First-principles data

Mg4ZnO5 [C2/m], temperature: 300 by GGA-PBEsol -> κ_L along the c axis at 300 K from the phonon BTE with PBEsol 12.20 W/mK
Bi2MgTe4 [R-3m] by r²SCAN -> bulk modulus B_0 22 GPa